When La2Pd3CuSi4 (P-4m2, No. 115) is calculated with r2SCAN meta-GGA, the states at the Fermi level is 0.38 per eV per atom.

We ran r2SCAN meta-GGA on BaSr2ZrO5 (Immm, No. 71) and found that its shear modulus is 53.3 GPa, its Young's modulus is 138 GPa, its Poisson ratio is 0.29, its density is 5.38 g/cm³, its hydrostatic bulk modulus is 109 GPa and its universal anisotropy index is 1.4.

When Ag3Zn2 (Immm) is calculated with r2SCAN meta-GGA, the volume is 15.9 Å³/atom.

We ran r²SCAN+U on Mg2NiSbO6 (P21/m, No. 11) and found that its sizes of spin moments (with spin-orbit coupling, Ni) is 1.11 μB and its net spin moment (with spin-orbit coupling) is 1.00 μB per formula unit.

When Ag2Au2In (C2/c, No. 15) is calculated with r2SCAN meta-GGA, the states at the Fermi level per eV per atom of its element (Ag 4d) is 0.051, the states at the Fermi level per eV per atom of its element (Au 5d) is 0.077, the states at the Fermi level per eV per atom of its element (In 5s) is 0.13 and the states at the Fermi level per eV per atom of its element (In 5p) is 0.46.

When K3WOS3Cl (Pca21, No. 29) is calculated with r²SCAN+rVV10, the shear modulus is 12.7 GPa, the Young's modulus is 32.1 GPa, the Poisson ratio is 0.26, the density is 3.16 g/cm³, the hydrostatic bulk modulus is 22.4 GPa and the universal anisotropy index is 0.02.

When güggenite (Cu2MgO3) is calculated with r2SCAN meta-GGA, the electron density of states mass is 9.4 m_e, the effective density of conduction states at 300 K is 7.3e+20 per cm³, the distance to the next conduction band of its spin is 0.00 eV, the hole mass is 1.6 m_e, the hole density of states mass is 8.4 m_e and the effective density of valence states at 300 K is 6.2e+20 per cm³.

When CeNpO2Te (I4mm, No. 107) is calculated with r²SCAN shifted to the HSE06 gap, the refractive index at 589 nm (across c) is 2.69 and the refractive index at 589 nm (along c) is 2.66.

We ran r2SCAN meta-GGA on Cs2Pa3UO12 (R-3m, No. 166) and found that its nearest neighbours (U–O) is 2.07 Å, its nearest neighbours (Pa–O) is 2.15 Å and its nearest neighbours (Cs–O) is 3.47 Å.

When C4H6ClNO6S2 (P212121) is calculated with r²SCAN+rVV10, the quadrupole coupling size (Cl) is 61.8 MHz and the highest NQR line (Cl) is 31.5 MHz.

When Y6Ge2SiSe3 (C2/m) is calculated with r²SCAN+rVV10, the formation energy is -1.60 eV/atom.

We ran r2SCAN meta-GGA on La2Zn12Al5 (R-3m, No. 166) and found that its electrons per atom (filled shells, Al 3p) is 2.9 and its band centre from the Fermi level (filled shells, Al 3p) is -4.39 eV.

When α-NaFeO2-type SrHfN2 is calculated with HSE06 hybrid DFT, the calculated band gap is 1.19 eV.

When Y4CTe2S (P2/m, No. 10) is calculated with r2SCAN meta-GGA, the unscreened plasma energy of free electrons is 2.67 eV, the least unscreened plasma energy over polarisations is 1.72 eV, the lowest plasmon is 16.33 eV, the sunlight absorbed by an opaque piece is 64 %, the daylight through a 10 nm film is 49 % and the width of hyperbolic range is 0.03 eV.

We ran r²SCAN+rVV10 on C11H10CrO3 (P21/m) and found that its elastic constant (C11) is 22.6 GPa, its elastic constant (C12) is 7.9 GPa, its elastic constant (C13) is 7.6 GPa, its elastic constant (C22) is 23.4 GPa, its elastic constant (C23) is 2.5 GPa and its elastic constant (C33) is 21.9 GPa.

We ran r2SCAN meta-GGA on Tb2Au2In (P4/mbm, No. 127) and found that its unscreened plasma energy of free electrons is 3.94 eV, its least unscreened plasma energy over polarisations is 3.04 eV, its lowest plasmon is 11.48 eV, its plasmonic quality −ε1/ε2 at 633 nm is 0.59, its sunlight absorbed by an opaque piece is 39 % and its daylight through a 10 nm film is 35 %.

We ran r²SCAN+rVV10 on Bi2CuInSe5 (Cmc21, No. 36) and found that its field gradient Vzz (Cu) is -1.64 ×10²¹ V/m², its field gradient's asymmetry (Cu) is 0.95, its quadrupole coupling size (Cu) is 8.71 MHz, its highest NQR line (Cu) is 4.97 MHz, its field gradient Vzz (In) is 9.50 ×10²¹ V/m² and its field gradient's asymmetry (In) is 0.30.

We ran r²SCAN+rVV10 on YSb3Se6 (P21/m, No. 11) and found that its nearest neighbours (Sb–Se) is 2.60 Å and its nearest neighbours (Y–Se) is 2.91 Å.

When Sn3GeS6 (P21/m, No. 11) is calculated with r²SCAN+rVV10, the formation energy is -0.40 eV/atom.

When MgCdS2 (I-42d) is calculated with r2SCAN meta-GGA, the electron mass (in the ab plane) is 0.25 m_e and the electron mass (along c) is 0.26 m_e.

When HfPdPtAu (I-4m2, No. 119) is calculated with r2SCAN meta-GGA, the field gradient Vzz (Hf) is -6.51 ×10²¹ V/m², the field gradient's asymmetry (Hf) is 0.00, the quadrupole coupling size (Hf) is 531 MHz, the highest NQR line (Hf) is 114 MHz, the field gradient Vzz (Pd) is 2.13 ×10²¹ V/m² and the field gradient's asymmetry (Pd) is 0.00.

We ran r2SCAN meta-GGA on Ta4CrRu3 (P4/mmm, No. 123) and found that its mean Bader basin volume (Ta) is 14.1 Å³, its mean Bader basin volume (Cr) is 12.7 Å³ and its mean Bader basin volume (Ru) is 18.1 Å³.

We ran r²SCAN+rVV10 on Cu5Sn2Te7 (C2) and found that its elastic constant (C11) is 86.1 GPa, its elastic constant (C12) is 47.0 GPa, its elastic constant (C13) is 38.4 GPa, its elastic constant (C22) is 74.6 GPa, its elastic constant (C23) is 49.4 GPa and its elastic constant (C33) is 82.5 GPa.

We ran r2SCAN meta-GGA on Sc3ZrCo8 (R3m, No. 160) and found that its resistivity times mean free path along worst axis is 15.6 ×10⁻¹⁶ Ω m² and its spin polarisation of current is 34 %.

When Nd4O4Se3 (Amm2) is calculated with r2SCAN meta-GGA, the mean Bader charge (Nd) is 2.10 e, the mean Bader charge (O) is -1.40 e and the mean Bader charge (Se) is -0.94 e.

When Ti2NiRu (P4/mmm, No. 123) is calculated with r2SCAN meta-GGA, the reflectance (450 nm) is 50 %, the reflectance (550 nm) is 49 %, the reflectance (633 nm) is 52 % and the reflectance (650 nm) is 52 %.

When Ca5Pd2Au2 (Cmce, No. 64) is calculated with r2SCAN meta-GGA, the permittivity at 633 nm (ε1) is -7.6 and the permittivity at 633 nm (ε2) is 12.

When NiPd6Ga (Cmmm, No. 65) is calculated with r2SCAN meta-GGA (remark: metallic, and in good metals electrons carry most of the heat), the bulk over shear modulus is 3.49, the longitudinal sound speed is 4.60 km/s, the transverse sound speed is 2.10 km/s, the mean sound speed is 2.36 km/s, the Debye temperature is 289 K and the minimum lattice thermal conductivity is 0.82 W/(m K).

When Ag2ZnF8 (P21/c, No. 14) is calculated with r2SCAN meta-GGA, the bulk over shear modulus is 2.01, the longitudinal sound speed is 3.41 km/s, the transverse sound speed is 1.86 km/s, the mean sound speed is 2.08 km/s, the Debye temperature is 260 K and the minimum lattice thermal conductivity is 0.70 W/(m K).

We ran r2SCAN meta-GGA on Y2RuAu (Fm-3m) and found that its absorption of a small sphere in water (400 to 700 nm) is 21 μm²/μm³ and its absorption of a small sphere in water (700 to 1350 nm) is 6.2 μm²/μm³.

When CoP4O11 (P21/c) is calculated with r²SCAN+U, the formation energy is -2.24 eV/atom.

When AgAl5 (P-3m1, No. 164) is calculated with r2SCAN meta-GGA, the unscreened plasma energy of free electrons is 8.74 eV, the least unscreened plasma energy over polarisations is 7.73 eV, the lowest plasmon is 15.49 eV, the plasmonic quality −ε1/ε2 at 633 nm is 1.2, the sunlight absorbed by an opaque piece is 13 % and the daylight through a 10 nm film is 9 %.